amorphous In-Ga oxide (In:Ga = 1:5), O atom (bonded to 3 Ga; 3.47 Å from the defect) at an O vacancy (charge +2; the missing O was bonded to 3 Ga; nearest metals Ga at 1.9 Å, Ga at 1.9 Å, Ga at 2.0 Å, Ga at 3.5 Å and Ga at 3.6 Å)
functional: r²SCAN
remark: not checked against measurements; a learned potential made the glass; without the cell's charged background, about 0.2 eV higher per unit of positive charge; with the core hole its sign may differ
ΔE_B(O 1s, initial state) with respect to the pristine-film O average: 0.28 eV
initial-state ΔBE(O 1s) vs. the same atom without the defect: -0.17 eV

the product complex of the gas-phase ligand exchange SiH3N(CH3)2 + Ga(CH3)3 → SiH2(CH3)(N(CH3)2) + GaH(CH3)2, singlet
functional: ωB97X-D3(BJ)
ΔS with respect to the free reactants at 298 K and 1 bar: -201.3 J/(mol K)
N–Ga bond length (additional bond between the reactants): 2.16 angstrom
Mayer bond order of the extra nitrogen–gallium bond connecting the two reactant fragments: 0.35
total Hirshfeld charge of the reactant 1 fragment: 0.14 e

a-In–Ga–Zn–O with cation ratio In:Ga:Zn = 3:1:1, Zn atom (bonded to 3 O; to 4 O without the defect; 3.50 Å from the defect) at an O vacancy with one H 3.9 Å away (charge -1; as H on metal; the missing O was bonded to 2 In and 1 Zn; the metals nearest to the vacant site are Ga at 1.1 Å, Zn at 1.8 Å, Zn at 2.0 Å, In at 3.3 Å and Zn at 3.4 Å)
functional: HSE06 on r2SCAN geometries
remark: such values missed their lab check; a learned potential made the glass; it may ionize in a larger cell; metals trap two of the electrons, and in HSE06 such forms are almost never as stable as charge +1
⁶⁷Zn quadrupole coupling C_Q (eQV_zz/h): 50.3 MHz

Gd/F co-doped o-HfO2 (nonpolar Pbcn, Gd on 6.25% of cation sites, F on 3.12% of anion sites), relaxed lattice parameters and positions (zero stress), one Hf30Gd2O62F2 SQS, no configurational averaging
functional: r2SCAN+rVV10
remark: not checked against measurements
pseudocubic short-axis length: 4.953 angstrom
pseudocubic lattice parameter b_pc, with a_pc ≤ b_pc ≤ c_pc: 5.212 angstrom
longest pseudocubic lattice parameter: 5.687 angstrom

bare (-111) surface of monoclinic ZrO2, surface Zr atom (bonded to 6 O, and to Cl of the adsorbate; 1.4 Å below the adsorbate-free surface's top heavy atom) beside intact adsorbed SiH2Cl2, adsorbed at a surface density of 0.75 × 10¹⁴ per cm²
functional: PBEsol ΔSCF on r2SCAN+rVV10 geometries
remark: its lab check passed, but had no case like this; at best metastable, as a reacted form is lower; less sure for a transition metal in a compound
Zr 3d5/2 binding energy shift relative to the substrate peak: 0.08 eV

C on Si's site near the interface of nitrided SiO2 on the polar faces of 4H-SiC, 0.9 Å into the amorphous SiO2 from interface 2, the C face, (000-1), of 4H-SiC against nitrided SiO2, at a site bonded to 1 C + 3 O
functional: HSE
remark: one site in one model; its depth differs with its charge
net magnetic moment (spin only) in charge state +1: 1 μ_B
nearest-neighbour distance of the C atom (C–O), q = +1: 1.267 angstrom
atomic charge of C in the intrinsic atomic orbital basis, charge state +1: 0.81 e
Hirshfeld spin on the main spin-bearing atom, C, q = +1: 0.63 μ_B

beta-PbF2 (111), reaction Pb(OCH3)* + F* + CH3OH(g) → Pb(OCH3)2* + HF(g) at a top Pb atom (originally bonded to 7 F), surface area of 1.35 nm² per cell
functional: ωB97M-V//r2SCAN+rVV10
remark: not checked against measurements; may include a rearrangement of the surface
ΔE_uptake of the ligand: 0.66 eV

Si0.5Ge0.5(100)-(2 × 1) with singly H-capped dimer atoms and 0.8 × 10¹⁴ cm⁻² of added O, recoil ejection of SiO from the surface, collective kick of the SiO unit (shared ligands in) along the surface normal, outward, 3 Si–Ge and 1 O–Si bonds to the surface, Si at −2.83 Å relative to the highest atom, 1.22 nm² cell, 0 K
functional: PBEsol on r2SCAN geometries
remark: not checked against measurements
energy to remove a neutral SiO fragment to infinity without any relaxation: 7.10 eV

aqueous cleavage of the Si-O bond of Si(OH)2-O in the ring Si(OH)2O(SiH2O)3 (a cluster model of SiO2) by two HF, explicit solvation by 3 extra waters, 1 molar etchant in preassociated form, associative channel
functional: ωB97M-V/SMD//B3LYP-D4
remark: this method missed its lab check
gas-phase electronic energy component of the Gibbs free energy of activation at 25 °C: 29.7 kJ mol⁻¹
implicit solvation contribution to the free energy barrier at 25 °C: -33.3 kJ mol⁻¹
ZPE correction to the activation free energy at 25 °C: 0.6 kJ mol⁻¹
thermal enthalpy contribution to the Gibbs free energy of activation at 25 °C: -1.1 kJ mol⁻¹
entropy correction (-TΔS) to the Gibbs activation energy at 25 °C: 57.7 kJ mol⁻¹

Si (elemental silicon) (space group Fd-3m), Zr_Si at the perfect screw dislocation, Burgers vector 1/2⟨110⟩, line along ⟨110⟩, core structure: glide set, reconstructed with a double period, one defect per 15.4 Å of line
functional: r²SCAN
remark: this method missed its lab check
binding energy to the dislocation in charge state 0 (positive = attractive): 1.89 eV

bare Cu(111), Ti atom (in C4H12N2Ti; bonded to 2 N, and to 4 Cu of the surface) of the adsorbed product of the step Ti(NMe2)3* → Ti(NMe2)2* + NMe2* (earlier: Ti(NMe2)4 dissociates at its bond to NMe2), coverage 1.14 per nm²
functional: r2SCAN ΔSCF on r2SCAN+rVV10 geometries
remark: not checked against measurements; the product may have lower forms; less sure for a transition metal in a compound
core-level Ti 2p3/2 binding-energy shift (relative to Ti bonded to 4 N in gaseous Ti(NMe2)4, after adding the adsorbate-free surface's work function): -0.95 eV
initial-state part of the Ti 2p3/2 shift (relative to Ti bonded to 4 N in gaseous Ti(NMe2)4, after adding the adsorbate-free surface's work function): 2.24 eV
final-state (screening) part of the Ti 2p3/2 shift (relative to Ti bonded to 4 N in gaseous Ti(NMe2)4, after adding the adsorbate-free surface's work function): -3.19 eV

hydroxylated bixbyite In2O3(111), with 3.4 bridging OH per nm², Ti atom (in C9H21O3Ti; bonded to 3 O, and to O of the surface) of the adsorbed product of the step O-H* + Ti(OiPr)4 → O-Ti(OiPr)3* + iPrOH, coverage 0.56 per nm²
functional: PBEsol ΔSCF on r2SCAN+rVV10 geometries
remark: its lab check passed, but had no case like this; its calibration, in a metal, may not carry over; the product may have lower forms; less sure for a transition metal in a compound
BE(Ti 2p3/2) relative to E_vac of the surface prior to adsorption (single-line experimental calibration): 461.10 eV

a-In–Ga–Zn–O with cation ratio In:Ga:Zn = 1:1:2, O atom (bonded to 1 Ga and 2 Zn; 3.06 Å from the defect) at an O vacancy (charge +2; the missing O was bonded to 1 Ga and 3 Zn; nearest metals Zn at 2.2 Å, Zn at 2.3 Å, Zn at 2.3 Å, Ga at 2.7 Å and Zn at 3.2 Å)
functional: r²SCAN
remark: not checked against measurements; a learned potential made the glass; without the cell's charged background, about 0.2 eV higher per unit of positive charge; with the core hole its sign may differ
ΔE_B(O 1s, initial state) with respect to the pristine-film O average: 0.00 eV
initial-state ΔBE(O 1s) vs. the same atom without the defect: 0.46 eV

wurtzite aluminium nitride, substitutional O on the N site, total magnetic moment 1 μB for q = 0 and 0 μB for q = -1
functional: HSE
remark: one charge is never the lowest (negative U)
ε(0/-) − E_v: 4.95 eV
E_c − ε(0/-): 0.64 eV

alpha-gallium mononitride, defect pair of substitutional In on the Ga site and substitutional Mn on the Ga site, charge +2, spin 1, about C1 symmetry, nucleus: In with 4 N at 2.08 to 2.18 Å, part of the defect, 3.25 Å from the atom with the most spin
functional: DD-PBE0 on HSE06 geometries
e²Qq/h of ¹¹⁵In: 218 MHz
spin density integrated over the atom's Voronoi cell: 0.009 electrons

adsorption structure of TiF4 on unterminated cubic TaN(100), distorted, associative (non-dissociative) adsorption at 0.65 nm⁻²
functional: rev-vdW-DF2
remark: the thin slab distorts; the surface is metastable, as it has a lower form
d_min(Ti_ads-N_surf): 1.96 angstrom

short-circuited CoSi2(001)/Hf0.5Zr0.5O2(001)/CoSi2(001) capacitor with a ferroelectric Pca2_1 film and Si-terminated electrodes, 8 cation planes thick, ordered alloy, fluorite-type CoSi2 strained to fit the film, abrupt single-domain model, polarization counted from cubic fluorite, with 1/2 H added for each outermost cation at its top interface, polarized away from the top interface
functional: PBEsol on r2SCAN+rVV10 geometries
remark: not checked against measurements; the electrode is strained by up to 5.1%
top-interface n-type SBH change from its stoichiometric value: -0.17 eV

t-ZrO2 (101) slab in vacuum (P42/nmc, 6 cation layers), indexing cell: 3.6 × 3.6 × 5.2 Å, surfaces: bare, defects per 45 Å² cell: 2 Sm_Zr and 1 V_O, dopant position: second cation layer
functional: r2SCAN+rVV10
remark: not checked against measurements
Sm substitution energy, bixbyite-structure Sm2O3 consumed and monoclinic ZrO2 produced: -0.567 eV per Sm
doping-induced change in the vacuum level difference (dopant-side surface minus opposite surface): -1.15 eV

the gas-phase abstraction Pt(CH3)2(CO)2 + OH → Pt(CH2)(CH3)(CO)2 + H2O
functional: transition-state theory with Eckart tunneling on ωB97M-V//ωB97X-D3(BJ)
remark: not checked against measurements; overstated, as the saddle lies below the reactants
log10 of the per-collision reaction probability at 100 °C in the high-pressure limit: -3.1
log10 of the per-collision reaction probability at 200 °C in the high-pressure limit: -3.2
log10 of the per-collision reaction probability at 300 °C in the high-pressure limit: -3.2
log10 of the per-collision reaction probability at 400 °C in the high-pressure limit: -3.2

Ir (iridium) (space group Fm-3m), brittle cleavage on a (111) plane containing an interstitial hydrogen layer, Γ_H = 31.27 nm⁻² (2 per primitive 2D cell), cell charge q = 0, cleaved between atomic planes spaced by 2.22 Å
functional: r²SCAN
remark: the guests by themselves already part the crystal
segregation energy per H atom from the bulk to the relaxed fracture surface (negative for an embrittler): -1.11 eV
relative shift of the relaxed separation work from the pure-crystal value: -110.1 %

CaMgSi2O6 with an amorphous structure, reaction Ca-O + H2 → Ca-H + H-O of one molecule with one Ca-O bond, at one 2.47 Å bond picked as typical, with the attacked Ca bonded to 5 O, and the leaving O to 1 Si, 2 Mg and 1 Ca at angles of 92°, 97° and 117° to the bond, at the transition state
functional: r2SCAN+rVV10
remark: a learned potential made the glass; other bonds change too
distance of the departing oxygen atom from the attacked calcium atom: 3.77 angstrom
Ca(attacked)–H(attacking, from the molecule) distance: 2.06 angstrom
d(H_attacking–H_transferred): 2.81 angstrom
distance between the leaving-group oxygen and the transferring hydrogen: 0.98 angstrom

Nb_5 cluster on graphene, most stable structure that is 3D or stands on the surface
functional: r2SCAN+rVV10
shortest Nb-Nb distance in the cluster: 2.29 angstrom
distance to the nearest surface C atom: 2.36 angstrom
net atomic charge summed over the cluster, Bader method: 1.56 e
cluster net spin magnetic moment from Hirshfeld analysis: 0.0 μ_B
metal–support adhesion energy of the whole cluster, with the free cluster held in its adsorbed shape (positive if bound): 3.78 eV

V_O + S near the interface of o-Hf0.5Zr0.5O2(100) on amorphous SiO2, at a depth of 0.7 Å in orthorhombic Hf0.5Zr0.5O2, measured from interface 1
functional: HSE
remark: one site in one model; this method missed its lab check
isotropic HFCC (33S) of the atom with the largest spin population, charge state +1: 58.5 MHz

wurtzite AlN with Ca on 25% of the cation sites and Sn on 25% of the cation sites, stress-free, one quasi-random Al24Ca12Sn12N48 cell
functional: DFT-LDA
remark: the same calculation in r2SCAN+rVV10 missed its lab check; the gap is narrow, which makes responses unsure
thickness-mode electromechanical coupling coefficient kt²: 11.0 %

a-In–Ga–Zn–O with cation ratio In:Ga:Zn = 3:1:2, O atom (neighbours Ga at 1.85 Å (which has 4 O), Zn at 1.95 Å (5 O), Zn at 2.08 Å (5 O), Zn at 2.43 Å (4 O); 2.82 Å from the defect) at an O vacancy holding two H (charge 0; as two H on metals; the missing O was bonded to 2 In, 1 Ga and 1 Zn; nearest metals In at 2.0 Å, In at 2.2 Å, Ga at 2.3 Å, Zn at 2.8 Å and Ga at 3.3 Å)
functional: LAK on r2SCAN geometries
remark: such values missed their lab check; a learned potential made the glass; includes a lasting rearrangement of the glass; the sign means little, as η is near 1
electric quadrupole coupling constant C_Q of the O-17 nucleus: -3.22 MHz
EFG asymmetry parameter η: 0.91

ZrN(100) slab, initially bare, with Cl surface coverage of 7.2 atoms per square nanometre, surface area of 0.84 nm² per cell
functional: r2SCAN+rVV10
average Bader charge, before surface modification, on surface Zr atoms that receive 1 added Cl: 1.99 e
final-state mean Bader charge of surface zirconium bonded to 1 added Cl: 2.24 e
initial mean bond distance to back-bonded N neighbours, intact bonds, for surface Zr that takes up 1 added Cl: 2.268 angstrom
final mean length of surviving Zr–N back bonds at surface Zr coordinated by 1 added Cl: 2.306 angstrom

pre-reaction complex of the gas-phase protolysis BBr3 + PH3 → BBr2PH2 + HBr, 2S+1 = 1
functional: ωB97X-D3(BJ)
ΔS with respect to the free reactants at 298 K and 1 bar: -151.9 J/(mol K)
total Hirshfeld charge of the reactant 1 fragment: -0.41 e

HfO2/SiO2 on Si0.5Ge0.5(001) strained to Si, Si dangling bond (backed by one Ge, one O and one Si) with added OH (charge 0; 0.2 Å into the amorphous SiO2 from the Si0.5Ge0.5/SiO2 interface at the channel's upper face; nearest its centre are O at 0.5 Å, H at 1.0 Å and Si at 1.3 Å) in a stack
functional: PBEsol on HSE06 geometries
remark: atoms' shifts narrowly missed their lab check; one small model of the interface; the alloy is an ordered stand-in
defect-induced initial-state ΔE_B(O 1s) for one atom at a distance of 3.7 Å from the defect center: -0.02 eV
defect-induced Si 2p core-level binding energy shift (initial-state approximation, single atom at 4.0 Å from the defect centre, lower-valued of 2 groups there): -0.02 eV
defect-induced Si 2p BE shift without final-state effects (one atom 4.0 Å from the defect center, higher signed value of the 2 site types there): 0.05 eV
defect-induced initial-state ΔE_B(Si 2p) for one atom at a distance of 4.1 Å from the defect center: -0.02 eV
defect-induced initial-state ΔE_B(O 1s) for one atom at a distance of 4.4 Å from the defect center: 0.09 eV
defect-induced initial-state ΔE_B(Ge 2p) for one atom at a distance of 4.7 Å from the defect center: -0.01 eV

H-covered Ge(110) surface, apart from the reacting sites, reaction PH2* + H* → PH* + H2(g) (elimination from an adsorbed fragment; the group's H leaves with the other site's H) at two bonded surface atoms (Ge-PH2 and Ge-H), A = 1.36 nm² per surface cell
functional: RPBE//r2SCAN+rVV10
remark: not checked against measurements; the path's product lies well above the lowest
reaction energy to the separated products: 1.71 eV
reaction energy to the adsorbed products, before desorption: 1.73 eV
desorption energy of the volatile product: -0.02 eV

tetragonal strontium titanium oxide (space group I4/mcm), substitutional Co on the Ti site, total magnetic moment 4 μB for q = -1 and 3 μB for q = -2
functional: r²SCAN
remark: the spin is unsure; a lower electronic state was found; depends on the cell's size; may include a distortion of the host itself; this method missed its lab check
ε(-/2-) − E_v: 1.35 eV
E_c − ε(-/2-): 0.95 eV

cubic Y2O3 (space group Ia-3), Al on Y's site next to N on O's site, in its lowest form at each charge
functional: HSE
remark: not checked against measurements
relaxation volume for q = -1, E_F at the VBM: -9.6 Å³
relaxation volume of the defect with charge -1, electron chemical potential at the CBM: -14.3 Å³
lower bound over defect orientations of the formation energy change per unit tensile biaxial strain in the (001) plane, charge -1, Fermi level at VBM: 57 meV/%
maximum dE_f/dε over defect orientations for biaxial tensile strain in the (001) plane, q = -1, E_F at the VBM: 109 meV/%
minimum ∂E_form/∂ε over orientations, uniaxial tension along [110] with lateral relaxation, charge state -1, Fermi level at E_v: 2 meV/%
formation energy change per unit tensile strain under [110] uniaxial stress, highest value over orientations, q = -1, E_F at the valence band maximum: 48 meV/%

NbC (niobium(IV) carbide) (space group Fm-3m), Re at an interstitial site
functional: RPBE on r2SCAN geometries
remark: not checked against measurements; the ideal crystal is unstable in this method
solution energy of Re relative to bulk Re: 8.92 eV